Calculated properties

| Compound | Symmetry | Case | Functional | Remark | Result |
|---|---|---|---|---|---|
| gaseous cyclo[CH(CH2CH3)CH2CH2CH2CH2CH2] | - | 10 Pa in a N2 background of 100 Pa | unimolecular rate theory on r2SCAN-D4//PBE0-D3(BJ) | the same calculation in ωB97M-V missed its lab check on main-group rates; faster routes may be missing | log10(k_max / s⁻¹) for total one-step unimolecular decomposition at 100 °C, with k_max an upper bound -24.4; log10(k_max / s⁻¹) for total one-step unimolecular decomposition at 200 °C, with k_max an upper bound -14.8; log10(k_max / s⁻¹) for total one-step unimolecular decomposition at 300 °C, with k_max an upper bound -8.6; log10(k_max / s⁻¹) for total one-step unimolecular decomposition at 400 °C, with k_max an upper bound -4.3; temperature where the upper bound to the summed rate of one-step unimolecular decomposition pathways equals 0.01 s⁻¹ 465 °C |
| a-SiN:H with 20 at.% H (Si44N62H26 model) | - | reaction Si-H + HBr → Si-Br + H2 of one molecule with one Si-H bond, one 1.48 Å bond selected for low TS energy, d(Si–H) = 1.48 Å and d(Si–N) = 1.72, 1.73, 1.75 Å at the attacked Si, leaving H bonded to 1 Si | r2SCAN on r2SCAN+rVV10 geometries | not checked against measurements; the glass is a bond-switching model | encounter complex energy relative to the infinitely separated molecule and glass -0.39 eV |
| neutral Cu atom interacting with a neutral Rb atom in vacuum | - | lowest electronic state found, head-on collision, vs. center-of-mass energy | scalar-relativistic PBE0 | not checked against measurements | distance of closest approach at 1 eV 1.975 angstrom; distance of closest approach at 3 eV 1.796 angstrom; distance of closest approach at 10 eV 1.541 angstrom; distance of closest approach at 30 eV 1.294 angstrom; distance of closest approach at 100 eV 1.024 angstrom; distance of closest approach at 300 eV 0.805 angstrom |
| rock-salt MgO | - | Ti_i | r2SCAN meta-GGA | the spin is unsure; a lower state may be missing; the guest may have taken a host atom's site | no. of unpaired electrons for defect charge +4 0.0 |
| bare (0001) face of ruthenium | - | reaction C4H9S* → C4H9* + S* at a full inhibitor layer of butanethiol (bound by BuSH → C4H9S* + ½ H2; 5.7 per nm²), surface cell area 1.57 nm² | optB88-vdW//r2SCAN+rVV10 | r2SCAN+rVV10 missed its lab check on layers' densities and losses; the products may lie far above their lowest places | energy change of reaction, with the products still adsorbed 0.22 eV |
| amorphous In-Ga-Zn oxide (In:Ga:Zn = 4:2:3) | - | O atom (neighbours Zn at 2.04 Å (which has 4 O), In at 2.17 Å (5 O), In at 2.24 Å (5 O), In at 2.26 Å (5 O); 2.33 Å from the defect) at interstitial H (charge 0; as H on metal; nearest metals In at 2.0 Å, In at 2.2 Å, Ga at 2.3 Å, In at 2.5 Å and In at 3.3 Å) | HSE06 on r2SCAN geometries | a learned potential made the glass; this form is never the stable one in HSE06 | ¹⁷O isotropic hyperfine coupling constant -30.5 MHz; ¹⁷O hyperfine principal value (smallest in magnitude) -12.5 MHz; principal ¹⁷O HFCC (middle in magnitude) -12.7 MHz; largest-magnitude principal value of the ¹⁷O hyperfine tensor -66.3 MHz |
| wurtzite AlN | P63mc | vacancy of Al, charge 0, spin 3/2, about C3v symmetry, nucleus: Al with 4 N at 1.89 to 1.91 Å, 5.94 Å from the atom with the most spin | PBEsol on HSE06 geometries | - | ²⁷Al quadrupolar coupling constant 2.66 MHz; integrated spin magnetization in the atom's Voronoi volume 0.000 electrons |
| a free-standing (101) film of 8 cation layers cut from polar orthorhombic (Pca21) ZrO2 | - | polar axis c, at -3% biaxial strain, bare, faces named by its polarization as cut | r2SCAN on r2SCAN+rVV10 geometries | not checked against measurements | parent-crystal energy at the film's strain, referenced to the bulk monoclinic P21/c phase at zero strain 137.6 meV per cation |
| reaction 2 MoOCl4(g) + 3/2 Si2H6(g) → Mo(s) + MoO2Cl2(g) + 3 SiCl2(g) + 9/2 H2(g) | - | - | RPBE//rev-vdW-DF2 | this method missed its lab check, putting depositions too far uphill | reaction energy (electronic) 0.19 eV; free energy change of the reaction at 200 °C, 1 bar of each gas -3.29 eV; free energy change of the reaction at 300 °C, 1 bar of each gas -3.94 eV; free energy change of the reaction at 400 °C, 1 bar of each gas -4.60 eV |
| gaseous HfH2Cl⁻ | - | singlet, anion of: chlorodihydridohafnium | ωB97X-D3(BJ) | - | ZPE 0.228 eV |
| gaseous ZnMe(NEt2)⁻ | - | doublet, anion of: (diethylamido)(methyl)zinc | ωB97X-D3(BJ) | the ion is at best metastable | ZPE 4.664 eV |
| Sr3Au2 | R-3 | structure optimized with r2SCAN | r2SCAN+SOC + Boltzmann transport with a constant relaxation time | the same calculation in r2SCAN missed its lab check on Hall coefficients for a constant mean free path; the mean Hall coefficient's sign depends on the scattering that is assumed | initial slope dρ_H/dB of the ordinary Hall resistivity for B ∥ a at 295 K (negative if electron-like) -8.80 ×10⁻¹⁰ m³/C; low-field ordinary RH (295 K, H ∥ c) -11.1 ×10⁻¹⁰ m³/C; 295 K ordinary Hall coeff. (low field, avg. over directions, − for electrons, + for holes) -9.56 ×10⁻¹⁰ m³/C |
| amorphous In-Ga-Zn-O (In:Ga:Zn = 5:1:3) | - | In atom (bonded to 5 O; 3.65 Å from the defect) at an O vacancy (charge 0; the missing O was bonded to 3 In and 1 Zn; nearest metals Zn at 1.6 Å, In at 2.0 Å, In at 2.2 Å, In at 2.4 Å and In at 3.6 Å) | r2SCAN meta-GGA | such values missed their lab check, which had only other elements; a learned potential made the glass; it may ionize in a larger cell | C_Q(¹¹⁵In) -349 MHz; EFG asymmetry parameter η 0.45 |
| electron-impact cracking of NCl2Br gas to NCl2⁺ + Br + 2e⁻ | - | - | ωB97M-V//ωB97X-D3(BJ) | not checked against measurements | thermochemical threshold Eth(0 K) 10.96 eV |
| free-standing (110) slab of tetragonal (P42/nmc) HfO2 with 8 cation layers | - | indices defined for lattice constants 3.6, 3.6, 5.2 Å, nothing adsorbed | HSE06 on r2SCAN+rVV10 geometries | not checked against measurements; it may have no barrier to the lower form; only metastable; the k-mesh can miss a band edge | electron affinity measured from the bulk EC to the mean of the two surface vacuum levels 2.70 eV |
| dissociative electron attachment to gas-phase CHF2Cl yielding CHFCl⁻ + F | - | - | r2SCAN-D4//ωB97X-D3(BJ) | not checked against measurements | thermochemical threshold Eth(0 K) 3.97 eV |